At the r2SCAN level, Sr2LaTaO6 in P1 shows a modulus of elasticity in shear of 58 GPa and an E-modulus of 151 GPa.